crystal  space group  system  method  remark  ΔE vs. the undeformed cell [meV atom⁻¹]
6H-SiC  P63mc  +2.4% biaxial strain in the (11-20) plane  PBEsol  doubtful  19.66